First-principles data

Formula & Symmetry & System & Theory & Minimum phonon frequency over q-points commensurate with a small supercell at a biaxial strain of 16% (excluding acoustic modes at Γ, imaginary given as negative) [THz] \\
\hline
AlAs & F-43m & in biaxial tension in (111), equal strains in the plane, free along its normal & r2SCAN & 2.65 \\